Crystal  System  Theory  Remark  Result
free-standing (101)-cut membrane of rutile-structured GeO₂ (P42/mnm) comprising 6 cationic layers  2×1 lateral supercell (A = 46 Å²), top and bottom surfaces each carrying 2 HCl  r2SCAN+rVV10  not checked against measurements  avg. bond length of surface Cl (bound to 1 cation) 2.26 angstrom; mean Bader charge on surface chlorine atoms coordinated to 1 cation -0.54 e; mean bond distance from surface O to its 2 nearest-neighbor cations 1.79 angstrom; average net atomic charge (Bader) of surface oxygen with 2 cation neighbors -1.23 e; mean bond distance from surface O to its 3 nearest-neighbor cations 1.93 angstrom; average net atomic charge (Bader) of surface oxygen with 3 cation neighbors -1.27 e
free-standing (101)-cut membrane of rutile-structured SnO₂ (P42/mnm) comprising 6 cationic layers  1 O replaced by 2 Cl apiece on each surface per 27 Å² cell  r2SCAN+rVV10  not checked against measurements  avg. bond length of surface Cl (bound to 1 cation) 2.37 angstrom; mean Bader charge on surface chlorine atoms coordinated to 1 cation -0.55 e; mean bond distance from surface Cl to its 2 nearest-neighbor cations 2.51 angstrom; average net atomic charge (Bader) of surface chlorine with 2 cation neighbors -0.52 e; mean bond distance from surface O to its 2 nearest-neighbor cations 1.95 angstrom; average net atomic charge (Bader) of surface oxygen with 2 cation neighbors -1.21 e